DFT results

alpha-ditin pyrophosphate was studied in HSE06@PBE, where its theoretical minimum vertical band gap equals 4.339 eV.